Simulation summary

| Formula | Space group | experimental value | Functional | Result |
|---|---|---|---|---|
| hexagonal La<sub>7</sub>Ni<sub>3</sub> | P6<sub>3</sub>mc, No. 186 | - | PBEsol | ρ<sub>calc</sub> 7.12 g/cc; energy relative to the most stable decomposition products -12 meV per atom; electronic density of states at the Fermi level N(E<sub>F</sub>) 1.04 per eV per atom |
| CeNi4Zn8 | I4/mmm | - | r²SCAN | ρ<sub>calc</sub> 8.18 g/cc; energy relative to the most stable decomposition products 31 meV per atom; cohesive energy 2.91 eV per atom; electronic density of states at the Fermi level N(E<sub>F</sub>) 0.64 per eV per atom |
| hexagonal BaSi<sub>4</sub>O<sub>9</sub> | P-6c2, No. 188 | - | r²SCAN | ρ<sub>calc</sub> 3.80 g/cc; energy relative to the most stable decomposition products 9 meV per atom; cohesive energy 6.41 eV per atom |
| monoclinic Nb<sub>2</sub>Cr<sub>2</sub>C<sub>3</sub> | C2/m, No. 12 | - | r²SCAN | ρ<sub>calc</sub> 6.95 g/cc; energy relative to the most stable decomposition products -6 meV per atom; cohesive energy 6.47 eV per atom; electronic density of states at the Fermi level N(E<sub>F</sub>) 0.30 per eV per atom |
| double perovskite Sr<sub>2</sub>MgOsO<sub>6</sub> | - | - | r²SCAN | ρ<sub>calc</sub> 6.61 g/cc; energy relative to the most stable decomposition products -50 meV per atom; cohesive energy 5.50 eV per atom; electronic density of states at the Fermi level N(E<sub>F</sub>) 0.34 per eV per atom |
| tetragonal Ta<sub>2</sub>NiB<sub>2</sub> | P4/mbm, No. 127 | - | r²SCAN | ρ<sub>calc</sub> 13.22 g/cc; energy relative to the most stable decomposition products 76 meV per atom; cohesive energy 7.27 eV per atom; electronic density of states at the Fermi level N(E<sub>F</sub>) 0.46 per eV per atom |
| PbPr2S4 | I-42d | PbPr2S4 (cubic, I-43d): density = 6.33 g/cm³ (X-ray density) | r2SCAN+rVV10 | ρ<sub>calc</sub> 6.22 g/cc; energy relative to the most stable decomposition products 12 meV per atom |
| tetragonal Zn<sub>3</sub>BeTe<sub>4</sub> | I-42m, No. 121 | - | r2SCAN+rVV10 | ρ<sub>calc</sub> 5.59 g/cc; energy relative to the most stable decomposition products 6 meV per atom; cohesive energy 2.88 eV per atom |